DFT results

Y8NTe4Se3 in R-3m / r2SCAN+rVV10 / L* value 64 / a* value 5 / yellowness (b*) 15 / colour coordinate C* (CIELAB) 15
orthorhombic SrCa2Ir intermetallic in No. 62 / DFT-r2SCAN / L* value 75 / a* value 2 / yellowness (b*) 1 / colour coordinate C* (CIELAB) 2